Computed values

- cubic strontium manganese trioxide, temperature: 300: HSE proportion of heat-carrying phonon scattering due to 4-phonon interactions at room temperature (Peierls-Boltzmann equation, HSE06 hybrid functional) 10.2 %, phonon mean free path at which the normalized cumulative κL reaches 0.5 (BTE with HSE06, T = 300 K) 5.6 nm
- fluorite-type PtGa2 (space group Fm-3m): r²SCAN r2SCAN electron-phonon resistivity at room temperature in the lowest-resistivity direction 10.87 μΩ-cm, maximum-to-minimum directional resistivity ratio from the r²SCAN functional 1.00, resistivity due to phonon scattering at 77 K, calculated with Ziman's formula 2.21 μΩ-cm, temperature coefficient of the phonon-limited resistivity at room temperature in r2SCAN 0.347 % per K, Drude relaxation time at room temperature (r2SCAN) 6.3 fs, ħω_p (r²SCAN) 8.47 eV
- strontium aluminum niobate (space group Fm-3m), temperature: 300, grain: 20: Boltzmann equation in r2SCAN average lattice thermal conductivity at room temperature from the Boltzmann transport equation with r2SCAN 8.89 W m-1 K-1, lattice contribution to the thermal conductivity along the least conducting axis at room temperature, calculated by solving the BTE with the r²SCAN functional 8.89 W m-1 K-1, max/min LTC anisotropy at room temperature (DFT-r2SCAN + BTE) 1.00, ⟨Γ/ω⟩ (phonon BTE, r2SCAN, 300 K) 2.07 %, fraction of the phonon thermal conductivity carried by interband tunneling at room temperature (r2SCAN BTE) 8.67 %, mean phonon thermal conductivity κph at room temperature and 20 nm grain size calculated with the r2SCAN functional 5.8 W m-1 K-1
- MgAl14O18(NO3)2(OH)6 (space group R-3): r2SCAN+rVV10 magnetic moment 0.00 μ_B/atom